{"formula": "BaLa2ZrO6", "sg": "P21/c", "case": "(001) surface, 9.0 Å film", "xc": "GGA-PBEsol", "mean distance to the nearest neighbour [Å]": 2.131, "distance between the film's outermost nuclei [Å]": 7.545, "shortest distance between two atoms [Å]": 1.977}
{"formula": "TaNbSi₂(010) slab", "sg": "Amm2, orthorhombic", "case": "film 6.5 angstroms in thickness", "xc": "GGA-PBE", "mean distance to the nearest neighbour [Å]": 2.584, "distance between the film's outermost nuclei [Å]": 4.740, "shortest distance between two atoms [Å]": 2.566}
{"formula": "Sn₂Ni₃Cu", "case": "thin (001)-oriented layer, film thickness ca. 13 Å, Miller indices {001} in the underlying tetragonal lattice, Si substitution at the outermost Sn positions", "xc": "GGA-PBE", "mean distance to the nearest neighbour [Å]": 2.446, "height between the outermost atoms [Å]": 9.814, "distance from a replaced site to the nearest atom of the rest of the film [Å]": 2.336}
{"formula": "Ti₃CN₂(001) slab", "sg": "I4/mmm, tetragonal", "case": "film 12.7 angstroms in thickness", "xc": "GGA-PBEsol", "mean distance to the nearest neighbour [Å]": 2.079, "distance between the film's outermost nuclei [Å]": 10.71, "shortest distance between two atoms [Å]": 2.008}
{"formula": "Ti₂SiGe(11-20) slab", "sg": "P-6m2, hexagonal", "case": "film 3.5 angstroms in thickness", "xc": "GGA-PBEsol", "mean distance to the nearest neighbour [Å]": 2.482, "distance between the film's outermost nuclei [Å]": 2.035, "shortest distance between two atoms [Å]": 2.470}
{"formula": "TaN", "sg": "P-62m", "case": "(10-10) surface, 7.5 Å film", "xc": "GGA-PBEsol", "mean distance to the nearest neighbour [Å]": 2.074, "distance between the film's outermost nuclei [Å]": 5.582, "shortest distance between two atoms [Å]": 2.040}
{"formula": "Bi2O2Te", "sg": "I4/mmm", "case": "(100) surface, 5.9 Å film", "xc": "DFT-LDA", "mean distance to the nearest neighbour [Å]": 2.423, "distance between the film's outermost nuclei [Å]": 3.997, "shortest distance between two atoms [Å]": 2.113}
{"formula": "TiZrAs₂Br₂", "sg": "P2/m, monoclinic", "case": "atomically thin sheet, 1L", "xc": "PBE+D3(BJ)", "mean distance to the nearest neighbour [Å]": 2.586, "height between the outermost atoms [Å]": 3.397, "lattice constant a [Å]": 3.520, "lattice constant b [Å]": 6.359}
{"formula": "β-GaInO₃(100) slab", "case": "film 12.7 angstroms in thickness", "xc": "GGA-PBEsol", "mean distance to the nearest neighbour [Å]": 1.908, "distance between the film's outermost nuclei [Å]": 10.64, "shortest distance between two atoms [Å]": 1.826}
{"formula": "WGeSi", "sg": "I4mm", "case": "(110) surface, 4.6 Å film", "xc": "GGA-PBEsol", "mean distance to the nearest neighbour [Å]": 2.530, "distance between the film's outermost nuclei [Å]": 2.925, "shortest distance between two atoms [Å]": 2.479}
{"formula": "NaKGeF₆(110) slab", "sg": "F-43m, cubic", "case": "film 8.8 angstroms in thickness", "xc": "GGA-PBE", "mean distance to the nearest neighbour [Å]": 1.976, "distance between the film's outermost nuclei [Å]": 8.412, "shortest distance between two atoms [Å]": 1.794}
{"formula": "Sn₂SSe₂Te", "sg": "Pm, monoclinic", "case": "atomically thin sheet, thickness of 2 layers", "xc": "r²SCAN+D3(BJ)", "mean distance to the nearest neighbour [Å]": 2.684, "height between the outermost atoms [Å]": 9.787, "mean spacing of the layers [Å]": 6.386}
{"formula": "AgYSi(10-10) slab", "sg": "P-62m, hexagonal", "case": "film 12.0 angstroms in thickness", "xc": "GGA-PBEsol", "mean distance to the nearest neighbour [Å]": 2.727, "distance between the film's outermost nuclei [Å]": 10.90, "shortest distance between two atoms [Å]": 2.633}
{"formula": "MoB2", "case": "(11-20) film, about 11 Å thick, with Nb for the outermost Mo", "xc": "GGA-PBEsol", "mean distance to the nearest neighbour [Å]": 1.940, "height between the outermost atoms [Å]": 9.127, "distance from a replaced site to the nearest atom of the rest of the film [Å]": 2.341}
{"formula": "wurtzite AlP(11-20) slab", "sg": "P6₃mc, hexagonal", "case": "film 7.7 angstroms in thickness", "xc": "GGA-PBEsol", "mean distance to the nearest neighbour [Å]": 2.325, "distance between the film's outermost nuclei [Å]": 6.157, "shortest distance between two atoms [Å]": 2.303}
{"formula": "W₄Nb(110) slab", "sg": "I4/mmm, tetragonal", "case": "film 6.7 angstroms in thickness", "xc": "r²SCAN", "mean distance to the nearest neighbour [Å]": 2.690, "distance between the film's outermost nuclei [Å]": 4.644, "shortest distance between two atoms [Å]": 2.660}